Computed values

ligand-exchange pathway from SiBr$_4$ + AlH(CH$_3$)$_2$ to SiHBr$_3$ + Al(CH$_3$)$_2$Br in the gas phase | ωB97X-D3(BJ) | ΔS$_r$(T = 298 K, P = 1 bar) 15.9 J/(mol K) | zero-point energy correction to the reaction enthalpy 6.9 kJ mol⁻¹
an isolated pair of neutral Ar and Cu atoms, lowest electronic state found, relative to the separate atoms | scalar-relativistic MP2 (remark: not checked against measurements) | E$_{int}$ at R = 0.2 Å 9827.1 eV | E$_{int}$ at R = 0.25 Å 6103.7 eV | E$_{int}$ at R = 0.3 Å 3929.8 eV | E$_{int}$ at R = 0.35 Å 2639.0 eV | E$_{int}$ at R = 0.4 Å 1851.5 eV | E$_{int}$ at R = 0.45 Å 1350.6 eV
N replacing O in the TaN(001) / a-Al$_2$O$_3$ / TaN(001) stack with 4.8 O atoms per nm² in excess, site coordinated to 2 Al and 1 Ta, 2.1 Å from the electrode's surface plane at interface 1, 8.0×10¹³ cm⁻² | LAK (remark: one site in one model) | Bader charge transfer from defect to electrode, in electrons gained by the electrode -0.22 | net Bader charge of the N atom -1.73 e
ZrO$_2$ in the tetragonal P42/nmc structure with Ba replacing 6.25% of the cations, charge-balanced by vacancies on 3.12% of the O sites, unstressed, disorder represented by a single Zr$_{30}$Ba$_2$O$_{62}$ quasirandom cell | DFT-PBEsol (remark: not checked against measurements; the tetragonal cell is distorted, and is tetragonal only on average) | mean optical dielectric constant 5.47
pristine W(110), reaction [C2H3O2]* + Ta(NMe2)5 → NMe2* + [C2H3O2]Ta(NMe2)4* (Ta(NMe2)5 = pentakis(dimethylamido)tantalum) at a full inhibitor layer of acetic acid (bound by AcOH → C2H3O2* + ½ H2; 7.4 per nm²), lateral cell area 1.48 nm², under 10 Pa of gas | transition-state theory on r2SCAN+rVV10 (remark: not checked against measurements; a surface atom is drawn up, over an unknown barrier; from a constrained structure, not a true saddle; the final products' energy is unknown; with estimated vibrations) | log₁₀ of the net reaction rate per surface site (s⁻¹) at 150 °C, side reactions ignored -93.8 | log₁₀ of the net reaction rate per surface site (s⁻¹) at 250 °C, side reactions ignored -77.1 | log₁₀ of the net reaction rate per surface site (s⁻¹) at 350 °C, side reactions ignored -65.7
F⁻ production by DEA to gas-phase OsO$_3$F$_2$ with OsO$_3$F as the neutral fragment | PBE0-D3(BJ)//ωB97X-D3(BJ) (remark: not checked against measurements) | thermochemical threshold at 0 K -0.29 eV
zinc-blende GaAs (space group F$\bar{4}$3m), molybdenum atom occupying a gallium lattice site (MoGa), within the relaxation time approximation at 300 K, 1 × 10^20 defects per cm^3, each with charge +1 and 2 unpaired electrons, no scattering by free carriers | r2SCAN + T-matrix and Boltzmann transport (remark: this method missed its lab check on dopants that give free carriers; the defect's scattering is probably a little low; leaves out scattering by the defect's spin or reorientation) | 50% accumulation frequency of the lattice thermal conductivity 1.6 THz | mean free path below which phonons carry 50% of the heat 190 nm
O-terminated TiN(111) with 1 ML O on the sites of the next N layer and H on 1/3 of the O atoms, reaction Ru(tmm)(CO)3 → Ru(tmm)(CO)2* + CO (Ru(tmm)(CO)3 = tricarbonyl(trimethylenemethane)ruthenium) at a full inhibitor layer of trimethoxy(propyl)silane (bound by Si(nPr)(OMe)3 + H* → SiC5H13O2* + CH4O; 1.8 per nm²), A = 1.62 nm² per cell | r2SCAN+rVV10 (remark: not checked against measurements; from a constrained structure, not a true saddle) | transition-state energy relative to the separated reactants 1.54 eV | activation energy from the adsorbed state 2.18 eV | shift of the transition-state energy by the inhibitor, inhibited less uninhibited surface, each at its best site 0.45 eV
amorphous Al2O3 with 7.2 OH per nm², reaction MoCl5 → MoCl4* + Cl* at a full inhibitor layer of pivalic acid (bound by tBuCOOH + OH* → C5H9O2* + H2O; 3.6 per nm²), 1.11 nm² cell, gas at 10 Pa | transition-state theory on optB88-vdW//r2SCAN+rVV10 (remark: not checked against measurements; from a constrained structure, not a true saddle; one patch of a glass that a learned potential made; the slab has a lower form; with estimated vibrations) | log10 of the first-order rate constant for reaction of the adsorbed species, in s⁻¹, at 400 °C -17.2
first transition state in the aqueous cleavage of the Si-N bond of Si(NHSiH3)(OH)2-NHSiH3 (a cluster model of silicon nitride) by acid hydrolysis with H3O⁺, 3 further explicit waters, etchant at 1 mol/L, associative path; at this point: Si-O forms | B3LYP-D4/C-PCM | Si–N_LG distance (LG: leaving group) 1.710 Å | abs(ν$_{imag}$) 103 cm⁻¹ | r(Si–O, forming) 2.285 Å | entering group–reaction centre–leaving group angle 83 degrees
α-cristobalite SiO2(101) with 4.9 single silanols per nm², surface O atom (bonded to Si, and to Ta of the adsorbate; 0.1 Å above the adsorbate-free surface's top heavy atom) beside the adsorbed product of the step O-H* + Ta(NMe2)5 → O-Ta(NMe2)4* + HNMe2, coverage 0.61 per nm² | HSE06 ΔSCF on r2SCAN+rVV10 geometries (remark: its lab check passed, but had no case like this; the product may have lower forms) | BE(O 1s) relative to E$_{vac}$ of the surface prior to adsorption (single-line experimental calibration) 536.00 eV | ΔE$_B$(O 1s) relative to the substrate line -1.95 eV
polar o-phase (Pca21) ZrO$_2$ (100) film with 6 layers of metal ions and vacuum on both sides, polar c axis, coverage of 2 NH$_3$ per 26 Å² on each face | one-shot HSE06 on r2SCAN+rVV10 orbitals and geometries (remark: not checked against measurements; sensitive to the arrangement of H) | ionisation energy change ΔIE from the bare film (bulk band-edge reference, two-face average) -3.47 eV
chlorinated monoclinic HfO$_2$($\bar{1}$11) at 2.3 terminal plus 6.9 bridging Cl per nm², etch step *HfCl3 + HCl(g) → *HfCl3-Cl + H (on 1 O) (HCl splitting its H-Cl bond), surface area of 1.31 nm² per cell | transition-state theory on HSE06-D3(BJ)//r2SCAN+rVV10 (remark: not checked against measurements; includes the strain of a crowded layer) | common logarithm of the reaction frequency per free site in s⁻¹ at 25 °C, gas supplied at 1 Torr -17.2 | common logarithm of the reaction frequency per free site in s⁻¹ at 250 °C, gas supplied at 1 Torr -8.8 | common logarithm of the reaction frequency per free site in s⁻¹ at 600 °C, gas supplied at 1 Torr -4.3 | log10 of the surface reaction rate constant in s⁻¹ at 25 °C, from the adsorbed state -12.8 | log10 of the surface reaction rate constant in s⁻¹ at 250 °C, from the adsorbed state -2.4 | log10 of the surface reaction rate constant in s⁻¹ at 600 °C, from the adsorbed state 3.1
decomposition of N$_2$H$_4$* to NH$_2$NH* + H* on the (0001) surface of ruthenium precovered with ethylbenzene at 1.3 molecules per square nanometer, 1.59 nm² cell, PhEt: ethylbenzene | r2SCAN+rVV10//rev-vdW-DF2 (remark: the same calculation in rev-vdW-DF2 missed its lab check on clean surfaces' barriers; any barrier to entering the layer is left out) | E$_{TS}$ relative to the gas-phase reactant -0.60 eV
glassy HfF$_4$, reaction Hf(C2H5)2* + 2 F* → Hf vacancy + HfF2(C2H5)2(g) at a top Hf atom (originally bonded to 6 F), surface area of 1.39 nm² per cell | rev-vdW-DF2//r2SCAN+rVV10 (remark: not checked against measurements; one site of one small amorphous model) | E$_{des}$ of the etch product 2.33 eV
bare cubic TaN(100), distorted, surface Ta atom (bonded to H and 5 N; 0.5 Å below the adsorbate-free surface's top heavy atom) beside reacted HBr (split into Br (on Ta) and H (on Ta)), coverage 0.65 per nm² | r2SCAN+rVV10 (remark: the thin slab distorts; the surface is metastable, as it has a lower form; other products may be lower) | r(Ta-H) 1.78 Å | minimum bond distance r$_{min}$(Ta–N) 2.11 Å | largest bonded Ta–N distance 2.35 Å
HfCl4 adsorbed on bare RuAl(110), coverage 1.00 per nm², intact | r2SCAN+rVV10 (remark: this method missed its lab check; at best metastable, as a reacted form is lower in r2SCAN+rVV10) | electronic adsorption energy ΔE$_{ads}$, exothermic negative -2.58 eV
Mg-V co-doped wurtzite AlN with 16.7% Mg and 8.33% V on the cation sites, unstressed, disorder represented by a single Al$_{36}$Mg$_8$V$_4$N$_{48}$ quasirandom cell | r2SCAN+rVV10 | density ρ 3.276 g cm⁻³ | effective polar-mode frequency perpendicular to the c-axis 620 cm⁻¹ | effective polar phonon frequency along the c axis 568 cm⁻¹
layer-ordered wurtzite ZnO with Mg on 50% of cation sites, filling one basal plane after the next adjacent one, relaxed lattice, Zn$_{24}$Mg$_{24}$O$_{48}$ simulation cell | DFT-r2SCAN (remark: the same calculation in r2SCAN+rVV10 missed its lab check) | high-frequency relative permittivity ε$_∞$ perpendicular to c 3.46 | optical dielectric constant along the c-axis 3.40
pristine Mo(110), reaction Mo(NMe2)4 → Mo(NMe2)3* + NMe2* (Mo(NMe2)4 = tetrakis(dimethylamido)molybdenum) at a full inhibitor layer of (dimethylamino)trimethylsilane (bound by SiMe3(NMe2) → SiC5H14N* + ½ H2; 2.0 per nm²), less one molecule per cell,, A = 1.54 nm² per cell | rev-vdW-DF2//r2SCAN+rVV10 (remark: not checked against measurements) | transition-state energy relative to the separated reactants -2.60 eV | activation energy from the adsorbed state 0.10 eV | shift of the transition-state energy by the inhibitor, inhibited less uninhibited surface, each at its best site 1.25 eV | final-state energy with products adsorbed, relative to reactants at infinite separation -3.12 eV
interstitial O in non-crystalline In-Ga oxide of metal ratio In:Ga = 1:5, site that forms a peroxide in charge state 0, with one O bonded to Ga at 2.00 and 2.02 Å and the other to Ga at 1.86 Å and In at 2.52 Å | DFT-HSE06 (remark: a learned potential made the glass; not checked against measurements, and a related check on crystals missed; a single hole may be bound too weakly; one site in one model) | effective Hubbard correlation energy U of the defect -1.01 eV
an adlayer of CO on Si-terminated TaSi2(10-12), 1.53 nm² cell | RPBE//rev-vdW-DF2 (remark: not checked against measurements; at best metastable in rev-vdW-DF2; lies above a mixture of thinner and denser layers in rev-vdW-DF2) | average adsorption energy per adsorbate at a coverage of 11.8 nm⁻² (negative if bound) -0.24 eV
Ir (space group Fm$\bar{3}$m), substitutional Mn (Ir site) at the 1/2⟨110⟩ dislocation of edge character, slip vector 1/2⟨110⟩ on (111), line sense along ⟨112⟩, one defect per 9.4 Å of dislocation length | DFT-PBEsol | nearest-neighbor distance of Mn at the dislocation core 2.51 Å | Löwdin Q(Mn), core site 0.39 e | local magnetic moment of Mn at the dislocation core (Hirshfeld partitioning) 2.27 μB | lowest-energy site to core center distance 1.5 Å | excess Voronoi cell volume at its preferred segregation site in the solute-free core -1.8 %
HfSiO4 (space group I41/amd), vacancy of Si, net spin 2 μB at charge -2 and 1 μB at charge -3 | DFT-HSE06 (remark: one charge is never the lowest (negative U); the spin is unsure) | (2-/3-) charge transition level above the VBM 2.74 eV | (2-/3-) charge transition level below the CBM 4.50 eV
clean Si(100)-p(2×2) with buckled dimers, W atom (in C5O5W; bonded to 5 C, and to Si of the surface) of reacted W(CO)6 (split into C5O5W (on Si) and CO (on Si)), 0.85 nm⁻² coverage | PBEsol ΔSCF on r2SCAN+rVV10 geometries (remark: its lab check passed, but had no case like this; its calibration, in a metal, may not carry over; other products may be lower; less sure for a transition metal in a compound) | BE(W 4f7/2) relative to E$_{vac}$ of the surface prior to adsorption (single-line experimental calibration) 36.48 eV
reaction [Cu(SO$_4$)(H$_2$O)$_5$](aq) ⇌ [Cu(SO$_4$)(OH)(H$_2$O)$_3$]⁻(aq) + H$_2$O + H⁺(aq), ligand, in any protonation state: sulfate | PBE0-D3(BJ)/SMD//B3LYP-D4 with no outer waters and a literature proton hydration energy (remark: the same calculation in ωB97M-V/SMD missed its lab check; the method's mean absolute error on like measurements is 4.1 log units) | dissociation constant (pKa, 25 °C) 8.0
initially bare AlN(10$\bar{1}$0) after substitution of 1.1 N per nm², each by 3 F, surface area of 0.93 nm² per cell | r2SCAN+rVV10 (remark: from a provisional projection) | baseline mean ICOHP per surviving Al–N back bond, prior to modification, surface Al that goes on to bond 1 added F -5.81 eV | back-bond strength as mean ICOHP after modification, intact Al–N bonds of surface Al bonded to 1 added F -5.65 eV
InGaZnO$_4$ (amorphous, low density, 4.75 g/cm³), O atom (bonded to 3 In; to 4 In without the defect; 3.60 Å from the defect) at an O vacancy (charge 0; the missing O was bonded to 1 In, 1 Ga and 1 Zn; nearest metals In at 1.5 Å, Zn at 1.7 Å, Ga at 2.7 Å, Zn at 2.9 Å and Zn at 3.5 Å) | LAK on r2SCAN geometries (remark: such values missed their lab check; a learned potential made the glass; includes a lasting rearrangement of the glass) | oxygen-17 quadrupolar coupling C_Q 1.70 MHz
elementary step NH$_2$NH* → NH$_2$N* + H* on β-Mo$_2$N(001) (Mo/N termination) | harmonic transition-state theory on rev-vdW-DF2 (remark: this method missed its lab check on barriers) | log10 k$_f$(200 °C) in s⁻¹ 1.4 | log10 k$_f$(300 °C) in s⁻¹ 3.5 | log10 k$_f$(400 °C) in s⁻¹ 5.0 | log10 of the reverse rate coefficient in s⁻¹ per surface site at 300 °C, for unit coverages of the reacting species 0.5
W native oxide, modeled as a-WO$_3$ with 4.1 OH/nm², reaction [C4H9O3P]H* + Ru(EtCp)2 → [C4H9O3P]Ru(EtCp)* + EtCpH (Ru(EtCp)2 = bis(ethylcyclopentadienyl)ruthenium) at a full inhibitor layer of butylphosphonic acid (bound by BuPO3H2 + OH* → PC4H10O3* + H2O; 1.4 per nm²), less one molecule per cell,, lateral cell area 1.46 nm², under 10 Pa of gas | transition-state theory on HSE06-D3(BJ)//r2SCAN+rVV10 (remark: not checked against measurements; one patch of a glass that a learned potential made; the product can fall back, so it assumes a further step that takes 1 s; with estimated vibrations) | log₁₀ of the net reaction rate per surface site (s⁻¹) at 150 °C, side reactions ignored -19.4 | log₁₀ of the net reaction rate per surface site (s⁻¹) at 250 °C, side reactions ignored -13.8 | log₁₀ of the net reaction rate per surface site (s⁻¹) at 350 °C, side reactions ignored -11.0
water-induced Si–H bond rupture in SiH$_2$(GeH$_3$)–H, a cluster model for SiGe, in aqueous solution, direct pathway with no adduct intermediate, in pure water, 3 extra water molecules treated explicitly | ωB97M-V/SMD//B3LYP-D4 (remark: this method missed its lab check) | Gibbs free energy of association of the separated reactants into the reactant complex at 25 °C 22.8 kJ mol⁻¹ | ΔG‡ vs. separated reactants (Si–O formation, Si–H cleavage, 4 H transfers, 25 °C) 130.4 kJ mol⁻¹ | ΔG$_{PC}$ relative to isolated reactants (T = 25 °C) -34.0 kJ mol⁻¹
second intermediate in the aqueous cleavage of the Si-O bond of Si(OSiH3)2Cl-OSiH3 (a cluster model of SiO2) by water (helped by H3PO4), 3 further explicit waters, etchant at 1 mol/L, associative path; at this point: adduct | ωB97M-V/SMD//B3LYP-D4 | Wiberg bond index of the Si–O bond to the leaving group 0.55 | central Si atomic charge (IAO) 1.79 e | IAO partial charge of the leaving oxygen atom -0.99 e